Computed values

When an O atom (bonded to 4 In at 2.10 to 2.28 Å) in amorphous In-Zn oxide (In:Zn = 2:1) (defect-free, quenched sample 6) is calculated with LAK on r2SCAN geometries (remark: such values missed their lab check; a learned potential made the glass), the oxygen-17 quadrupolar coupling C_Q is -1.05 MHz.
We ran harmonic transition-state theory on optB88-vdW//rev-vdW-DF2 on the reaction H2* → 2 H* on Si-terminated PtSi(011) (axes b < a < c) precovered with 12.7 Pt per nm² (1.58 nm² cell) (remark: the same calculation in rev-vdW-DF2 missed its lab check on clean surfaces' barriers; the layer has a lower arrangement that the search missed; the surface itself rearranges; counts from the reactant's rearranged layer; the layer is metastable) and found that its log10 of the reaction probability per incident gas molecule at 300 °C is -1.6.
When tetragonal (P42/nmc) Hf0.5Zr0.5O2 with N on 1.56% of the anion sites and F on 1.56% of the anion sites (stress-free, one quasi-random Hf16Zr16O62NF cell) is calculated with HSE06 on r2SCAN+rVV10 geometries (remark: not checked against measurements), the highest occupied level relative to that of the polar Pca2_1 phase, aligned at the anions is 0.02 eV and the CBM position referenced to the CBM of the polar Pca21 phase, using anion alignment is 0.07 eV.
When one Ne atom in Ta2O5 in non-crystalline form (at one cell's bottleneck, in a ring of 5 Ta and 5 O atoms, centred 1.49 Å from the nearest atom of the undisturbed glass, closest contact Ne to O 2.24 Å) is calculated with transition-state theory on r2SCAN+rVV10 (remark: not checked against measurements; a learned potential made the glass; bonds of the glass change; the barrier is only a lower bound for its path; the top is approximate, as no saddle converged; uncertain by an order of magnitude or more; a real film may be far more permeable), the decimal logarithm of the permeability P (mol m⁻¹ s⁻¹ Pa⁻¹) of that simulation cell in the dilute-gas limit at 25 °C is -41.5, the decimal logarithm of the permeability P (mol m⁻¹ s⁻¹ Pa⁻¹) of that simulation cell in the dilute-gas limit at 200 °C is -31.3 and the decimal logarithm of the permeability P (mol m⁻¹ s⁻¹ Pa⁻¹) of that simulation cell in the dilute-gas limit at 400 °C is -26.2.
We ran transition-state theory with Eckart tunneling on ωB97M-V//ωB97X-D3(BJ) on the gas-phase oxygen atom transfer (OAT) reaction of CoCl2 with N2O forming CoOCl2 and N2 (remark: this method missed its lab check on rates; a far lower saddle may exist) and found that its log₁₀ of the rate coefficient in cm³ molecule⁻¹ s⁻¹ at 100 °C in the high-pressure limit is -32.5, its log₁₀ of the rate coefficient in cm³ molecule⁻¹ s⁻¹ at 200 °C in the high-pressure limit is -28.1, its log₁₀ of the rate coefficient in cm³ molecule⁻¹ s⁻¹ at 300 °C in the high-pressure limit is -25.2 and its log₁₀ of the rate coefficient in cm³ molecule⁻¹ s⁻¹ at 400 °C in the high-pressure limit is -23.1.
We ran PBEsol ΔSCF on r2SCAN+rVV10 geometries on a C atom (bonded to 3 H and Si; one of 3 alike) of intact adsorbed SiMe3Cl on bare monoclinic HfO2(001) (coverage 0.95 per nm²) (remark: not checked against measurements; the surface is metastable, as it has a lower form; at best metastable, as a reacted form is lower; a bond of the surface opens) and found that its C 1s binding energy shift relative to C bonded to 3 H and one Si in gas-phase SiMe3Cl is 0.19 eV.
When C-substituted InAlP2 (P-4m2, 12.5% of the In sublattice, dopant concentration 1.4×10²¹ cm⁻³) (ordered alloy, periodic neutral dopants, undoped r2SCAN lattice, site symmetry m, no SOC) is calculated with LAK on r2SCAN geometries (remark: not checked against measurements; another form is close in energy, and other methods may prefer it), the majority-spin VB edge shift (doped − undoped), lowest split level is -0.175 eV, the spectral weight (SW) of the lowest-energy majority-spin level arising from VBM splitting is 10 %, the doping-induced energy shift of the second-lowest VBM sublevel, majority spin is -0.019 eV, the majority-spin spectral weight of the second-lowest level of the split valence band edge is 39 %, the doping shift of level 3 (counted upward in energy) of the split VBM, majority spin is 0.256 eV and the spectral weight of the third-lowest level into which the valence band edge splits, majority spin is 11 %.
We ran rev-vdW-DF2 on the band of the antisymmetric Si-C stretch of CH3 bonded to Si (mixed with the rock of CH3 bonded to Si; skeletal bend at Si bonded to two C, N and O; one mode per cell) at the reacting site after the step O-H* + SiMe3(NEt2) → O-SiMe2(NEt2)* + CH4 on amorphous SiO2 with a surface OH density of 4.1 nm⁻² (lateral cell size 1.5 nm²) (remark: such values missed their lab check in r2SCAN+rVV10; one small patch, and a learned potential made the glass; the product may have lower forms) and found that its harmonic normal-mode frequency is 784 cm⁻¹.
We ran DD-r2SCAN on the point defect S_{O} in HfZrO4 (space group Pc) (O site, 2 Hf + 2 Zr neighbours at a mean 2.19 Å, net moment 1 μB at charge +5 and 0 μB at charge +4, metastable form at charge +5) (remark: it has rearranged away from the named sites; one charge is never the lowest (negative U); an unsure charge correction; a lower structure may be missing; such values missed their lab check) and found that its emission FWHM at 0 K for electron capture in charge state +5 is 0.55 eV.
We ran ωB97M-V//ωB97X-D3(BJ) on gaseous YEt2(NH2) (name: amidodiethylyttrium) and found that its proportion of Y 5s character in the extra electron's orbital at the rearranged anion geometry is 40 %, its proportion of Y 4d character in the extra electron's orbital at the rearranged anion geometry is 18 %, its contribution from outside the free atoms' occupied shells to the added electron's orbital in the rearranged anion is 35 % and its excess-electron orbital RMS radius, rearranged anion is 2.9 angstrom.
We ran RPBE on Bi at the Σ7 (321)[-111] STGB of bcc Mo (solute concentration at the boundary of 1 atom/0.93 nm²) (remark: only its sign in r2SCAN was checked against measurements) and found that its Rice-Wang embrittlement energy per solute atom, signed negative for embrittlers and positive for cohesion enhancers, solute not redistributed after cleavage is -1.85 eV.
When Au on Mo's site in 3R-MoS2 (space group R3m) is calculated with r2SCAN+rVV10 with HSE06 band edges (remark: spin-orbit coupling matters here, and is left out; less sure for a partly filled d or f shell; a charge may not be stable), the (-1/-2) thermodynamic transition level above the valence band edge is 1.24 eV and the (-1/-2) thermodynamic transition level below the conduction band edge is 0.19 eV.